Crystal, Symmetry, System, Functional, Cell volume per atom [Å3/atom]
aluminum vanadate, "F4̄3m, No. 216", 1.5 GPa, r²SCAN, 20.7
Zn₂GeTe₄, "I4̄, No. 82", -, r²SCAN, 30.3